When KTbMgBr6 (space group P-31c) is calculated with r²SCAN+rVV10, the first-neighbor distance r(Mg–Br) is 2.68 Å, the first-neighbor distance r(Tb–Br) is 2.80 Å and the first-neighbor distance r(K–Br) is 3.22 Å.
We ran DFT (r2SCAN) on Zr2NbPd (space group P4/mmm) and found that its first-neighbor distance r(Zr–Pd) is 2.92 Å and its first-neighbor distance r(Zr–Nb) is 2.93 Å.
When PdCu2Al3 (space group P4/mmm) is calculated with DFT (r2SCAN), the first-neighbor distance r(Cu–Al) is 2.56 Å and the first-neighbor distance r(Pd–Al) is 2.62 Å.
When MgMn2Au8 (space group C2/m) is calculated with DFT (r2SCAN), the first-neighbor distance r(Mn–Au) is 2.78 Å and the first-neighbor distance r(Mg–Au) is 2.87 Å.